Computed values

We ran PBE+D3(BJ) on BeIBr (Ima2) and found that its static dielectric constant ε0 is 4.4. We ran DFT (PBEsol) on CsCuSe2 (Cmcm) (remark: doubtful) and found that its static dielectric constant ε0 is 9.0. We ran DFT (PBE) on Sr2MgWO6 (I4/m) (at 20 GPa) and found that its static dielectric constant ε0 is 15.4. We ran r2SCAN+D3(BJ)-ATM on antifluorite Rb₂Se (Fm3̄m) (+1.6% biaxial strain in the (110) plane) and found that its static dielectric constant ε0 is 5.7. When Ga₅AlP₆ (P3m1) (+0.5% biaxial strain in the (0001) plane) is calculated with DFT (PBE) (remark: doubtful), the static dielectric constant ε0 is 12.3. When KAgBr₂ (P3̄m1) (+1.5% biaxial strain in the (0001) plane, other dimensions held) is calculated with DFT (PBEsol), the static dielectric constant ε0 is 9.0. When SiGeO₄ (Cmmm) (+3% uniaxial strain along [001]) is calculated with DFT (PBE), the static dielectric constant ε0 is 13.4. We ran DFT (r2SCAN) on Zn₄SeTe₃ (Pm) and found that its static dielectric constant ε0 is 10.1.